Simulation summary

* cubic gallium monoarsenide, Cu–Si complex (Cu_Ga–Si_Ga), lowest formation energy configuration for each q: r²SCAN relaxation volume of the defect with charge -1, electron chemical potential at the VBM -8.7 Å^3, relaxation volume of the defect with charge -1, electron chemical potential at the CBM -26.4 Å^3, (dE_f/dε_∥)_min over orientations, (001) biaxial strain, tension positive, q = -1, E_F = E_VBM 42 meV/%, largest (most positive) strain derivative of the formation energy among defect orientations, (001) biaxial tension, charge state -1, Fermi level at the valence band maximum 46 meV/%, lowest slope of formation energy vs. tensile strain among defect orientations, uniaxial stress along [110], charge -1, Fermi level at the valence band maximum 21 meV/%, maximum strain derivative of the defect formation energy over orientations, uniaxial tension along [110], charge state -1, Fermi level at the VBM 23 meV/%